Calculated properties

B3 ZnO / Tersoff (force field) / energy difference ΔE with respect to the wurtzite phase 0.00 meV per atom